Calculated properties

formula, space group, system, functional, remark, result
Mo2NbS6, Cm, "2D form, N = 2 layers", DFT-LDA, -, density of states within about 0.2 eV of the Fermi energy 0.436 states/eV per atom
(10-10)-oriented wurtzite InN surface, -, film thickness 9.3 Å, r2SCAN meta-GGA, -, valence band maximum below the vacuum level 5.22 eV
GeSnSSe, R3m, "(11-20) surface, 8.0 Å film", GGA-PBE, -, electron affinity χ 3.88 eV
WS2, -, "point defect W_S^{0} in a sheet, simulation box of 36 atoms", DFT-LDA, -, total spin moment ms of the cell 2 μ_B; largest single-site spin moment (m_max) 1.134 μ_B
Al6VZr, P4/mmm, "point defect Al_V^{0}, simulation box of 32 atoms", GGA-PBEsol, -, "avg. 1NN radial relaxation around the defect (+ outward, − inward) 0.010 Å; maximum displacement of a host atom from its unrelaxed position 0.048 Å"
MoSnSeS3, Pm, -, PBE+D3(BJ), -, formation enthalpy -0.52 eV atom⁻¹
CdTeMoO6, P-42_1m, "2D form, thickness 1 layer", WC, -, electron affinity χ 4.90 eV
RhCo, R-3m, "(11-20) surface, 4.0 Å film", GGA-PBE, -, E_vac − EF 4.35 eV
SrCu2Sb2, P4/nmm, "(100) surface, 9.1 Å film", PBEsol+D3(BJ), -, E_vac − EF 4.06 eV
(11-20)-oriented GaAlAsBi surface, R3m, film thickness 6.5 Å, DFT-LDA, doubtful: it includes the strain energy of another functional's geometry, surface formation energy 0.59 J/m2
ilmenite-type ZnGeO3, R-3, "neutral Zn-on-Ge antisite, 40-atom cell, from the pure elements", r2SCAN meta-GGA, -, energy of formation 4.34 eV
(110)-oriented SnNiZr half-Heusler surface, -, film thickness 10.7 Å, CHGNet 0.3.0 (machine-learned potential), -, surface formation energy 1.02 J/m2
WMoN, I41md, "(110) surface, 7.5 Å film", GGA-PBE, -, E_vac − EF 3.89 eV
InGaAs2, P3m1, "(11-20) surface, 6.2 Å film", r2SCAN meta-GGA, -, average nearest-neighbor distance ⟨dNN⟩ 2.487 Å; distance between the top and bottom atomic planes of the slab 4.753 Å; minimum nearest-neighbour distance 2.411 Å
Mo4GaS8, F-43m, "(001) surface, 9.7 Å film", DFT-LDA, doubtful, E_vac − EF 5.10 eV
SnAgAu2, P-6m2, -, PET-OMAD-S (machine-learned potential), -, elastic stiffness constant C11 85.13 GPa; elastic stiffness constant C12 88.37 GPa; elastic stiffness constant C13 76.20 GPa; elastic stiffness constant C33 159.5 GPa; elastic stiffness constant C44 29.83 GPa
(11-20)-oriented ordered In0.5Al0.5N surface, P3m1, film thickness 6.7 Å, HSE06@PBE, -, electron affinity χ 4.10 eV
SnHfS4, Imma, -, GGA-PBEsol, -, reciprocal of the direction-averaged inverse hole effective mass 0.327 m0
Pb3ZrTi2O9, Cm, "Cl substituting for O (site 3 of 6), 1 in 18", DFT-LDA, -, lattice constant a 10.07 Å; cell parameter along the b axis 5.571 Å; c-axis lattice parameter 7.040 Å; mean dopant-site bond length (CN = 2) 2.547 Å; per-atom volume change ΔV/V0 3.662 %
L12 Cu3Au, Pm-3m, "point defect v_Au^{0}, simulation box of 32 atoms", r2SCAN meta-GGA, -, density of states within about 0.4 eV of the Fermi energy 0.286 states/eV per atom
Si2N2O, Cmc21, -, HSE06 hybrid DFT, -, calculated E_gap 6.58 eV
Si3GeC2, Cc, "(010) surface, 5.1 Å film", PBE+D3, -, E_vac − EF 4.96 eV
(11-20)-oriented AlGaAsSb surface, P3m1, film thickness 6.3 Å, PBE+D3(BJ), -, surface formation energy 0.70 J/m2
(110)-oriented zincblende Si0.5Ge0.5 surface, F-43m, H-capped slab of thickness 5.9 Å, GGA-PBEsol, -, γ (relative to bulk and molecular H2) 0.259 J/m2